Task: estimate the PBE+D3(BJ) result for Bi incorporated on the Se sublattice (next to 3 Mo) in WMo3S5Se3 (space group Pm, #6) (1 out of 6) (remark: doubtful: the moment doesn't fit the electron count, so bands are partly filled on this k-mesh).
Answer: total spin moment per cell 0.874 μ_B and largest atomic spin magnetic moment 0.099 μ_B

Q: What does r2SCAN meta-GGA give for Pb substituting for Ti (site 2 of 2) in HfTi2TaSi8 (space group Pm) (1 in 4)?
A: The cell length a is 7.280 Å, the lattice parameter b is 3.621 Å, the cell parameter along the c axis is 7.457 Å, the ⟨d_NN⟩ (dopant site, 10-fold coordination) is 2.905 Å and the change in cell volume per atom is 6.942 %.